Computed values

[r2SCAN] C (Fd-3m), Al on C's site, net spin 2 μB at charge +1 and 1 μB at charge 0 (remark: less sure for a partly filled level; one charge would lose its carrier to a band; such values missed their lab check): relaxation energy (charge +1, from the geometry of charge 0) = 0.06 eV, Huang Rhys factor (charge +1, from the geometry of charge 0) = 0.55, effective phonon energy (charge +1, along the +1/0 configuration coordinate) = 105 meV, relaxation energy (charge 0, from the geometry of charge +1) = 0.05 eV, Huang Rhys factor (charge 0, from the geometry of charge +1) = 0.43, effective phonon energy (charge 0, along the +1/0 configuration coordinate) = 112 meV
[ωB97X-D3(BJ)] the product complex of the gas-phase ligand exchange TiCl4 + AlH(CH3)2 → TiHCl3 + Al(CH3)2Cl, singlet: Ti-Cl distance (bond that the reaction breaks) = 2.41 Å, Ti-Cl Mayer bond order (bond that the reaction breaks) = 0.66, Al-H distance (bond that the reaction breaks) = 4.32 Å, Al-H Mayer bond order (bond that the reaction breaks) = 0.00, Ti-H distance (bond that the reaction forms) = 1.63 Å, Ti-H Mayer bond order (bond that the reaction forms) = 0.96
[PW6B95-D3(BJ)//ωB97X-D3(BJ)] gas-phase reaction HfCp2Cl2 + HOSiH2OSiH2OH → Hf(OSiH2OSiH2OH)CpCl2 + CpH, path: direct proton transfer from the second OH; second reactant: a molecular model of a pair of neighbouring silanols; surface modeled: silica (remark: not checked against measurements; part of the path wasn't followed, so the barrier may be higher; a far lower saddle may exist): transition-state enthalpy at 298 K (relative to the separated reactants, singlet path, step 1 of 2) = 34.1 kJ/mol
[LDA] polar orthorhombic (Pca21) HfO2 with Lu on 3.12% of the cation sites and Ta on 3.12% of the cation sites, stress-free, one quasi-random Hf30LuTaO64 cell: mean static permittivity (at fixed strain) = 21.3, static permittivity along the long axis a (at fixed strain) = 19.2, static permittivity along b (at fixed strain) = 23.7, static permittivity along the polar axis c (at fixed strain) = 21.0
[RPBE ΔSCF on r²SCAN+rVV10 geometries] clean Co(0001), surface Co atom (bonded to 9 Co, and to S of the adsorbate; 0.1 Å above the adsorbate-free surface's top heavy atom; one of 2 alike) beside reacted MeSH (split into CH3S (on Co) and H (on Co)), adsorbed at a surface density of 1.19 × 10¹⁴ per cm² (remark: its lab check passed, but had no case like this; other products may be lower; about the mean of a spin-split line): core-level Co 2p3/2 binding-energy shift (relative to the substrate's own line) = -0.13 eV
[r2SCAN] anatase (TiO₂), Znᵢ: Bader charge of the Zn atom (defect charge +2) = 1.32 e
[r2SCAN] Ca and Si co-doped wurtzite AlN (8.33% and 8.33% of cation sites, respectively), (0001) layer biaxially strained by -2%, one Al₄₀Ca₄Si₄N₄₈ quasirandom cell, no configurational averaging (remark: not checked against measurements): longitudinal sound speed along c at open circuit = 10.87 km/s
[ωB97X-D3(BJ)] gaseous SnH2Me⁺, singlet, cation of: dihydrido(methyl)tin: Sn-H distance (center to ligand) = 1.685 Å, Sn-C distance = 2.090 Å, smallest C-Sn-H angle = 121 degrees, largest C-Sn-H angle = 122 degrees, H-Sn-H angle = 117 degrees
[ωB97M-V without VV10//ωB97X-D3(BJ)] gaseous HfF(NMe2)3, name: tris(dimethylamido)fluorohafnium: dipole moment = 2.03 D
[CCSD(T)//ωB97X-D3(BJ)] gaseous Zr(NH2)3, name: triamidozirconium (remark: not checked against measurements): vertical ionization energy = 5.85 eV, adiabatic ionization energy = 5.82 eV, adiabatic electron affinity = 0.31 eV, anion vertical detachment energy = 0.49 eV
[PBEsol (partly with r²SCAN force constants) + T-matrix and Boltzmann transport] GaP, Sb_P, neutral defects, 1 × 10²⁰ cm⁻³, 300 K, RTA (remark: the same calculation in r2SCAN missed its lab check): phonon frequency (below which 50% of the heat is carried) = 1.5 THz, phonon mean free path (below which 50% of the heat is carried) = 390 nm
[HSE06] cubic Y₂O₃ (Ia3̄, no. 206), migration of the B_Y–Va_Y pair, path: the lowest for long-range travel, charge -3 (remark: a rival form or path lies close; not checked against measurements): migration volume (positive if pressure raises the barrier) = 4.5 Å³, slope of the migration barrier with tensile biaxial strain in the (001) plane (minimum over orientations) = -319 meV/%, slope of the migration barrier with tensile biaxial strain in the (001) plane (maximum over orientations) = 106 meV/%, slope of the migration barrier with tensile strain under uniaxial stress along [110] (minimum over orientations) = -242 meV/%, slope of the migration barrier with tensile strain under uniaxial stress along [110] (maximum over orientations) = 89 meV/%
[optB88-vdW//rev-vdW-DF2] the reaction CH2CC(O)CHCCC* → CHCC(O)CHCCC* + H* on Ir(211) (remark: not checked against measurements): reaction energy (each species adsorbed separately) = -0.17 eV
[DD-r²SCAN] wurtzite GaN (P63mc), Mn on Ga's site next to a vacancy of Ga, net spin 4 μB at charge +1 and 5 μB at charge 0 (remark: the spin is unsure; such values missed their lab check): vertical emission energy if radiative (electron capture at charge +1) = 1.79 eV, vertical photoionization energy (electron release from charge 0) = 3.23 eV, vertical emission energy if radiative (hole capture at charge 0) = 0.46 eV, vertical photoionization energy (hole release from charge +1) = 1.90 eV
[r2SCAN] a-InGaZnO₄ (cooling rate 3 K/ps), O atom (bonded to 3 Ga; to 2 Ga and 1 Zn without the defect; 1.52 Å from the defect) at an O vacancy holding one H (charge +1; as H on metal; the missing O was bonded to 3 Ga; nearest metals Ga at 1.6 Å, Ga at 2.1 Å, Ga at 2.7 Å, Ga at 2.8 Å and In at 3.3 Å) (remark: not checked against measurements; a learned potential made the glass; includes a lasting rearrangement of the glass; without the cell's charged background, about 0.2 eV higher per unit of positive charge; with the core hole its sign may differ): initial-state O 1s binding-energy shift (relative to its element's mean in the defect-free film) = 0.51 eV, initial-state O 1s binding-energy shift (relative to the same atom without the defect) = 0.27 eV
[r²SCAN with HSE06 band edges] CaF₂ (Fm3̄m, no. 225), Cl_F (remark: an unsure finite-size correction; the carriers may be the host's own; a charge may not be stable; the host's gap may be too narrow): transition level above valence band (+4/+2) = 0.42 eV, transition level below conduction band (+4/+2) = 9.03 eV